Calculated properties

At the LDA level, Ti$_5$Pt$_3$Si$_8$ (Pm, No. 6) shows a DOS near E$_F$ (about ±0.4 eV) of 0.537 states/eV per atom.
According to vdW-DF-cx, Ti2MoN3 (Immm) has a theoretical electronic band gap of 0.00 eV.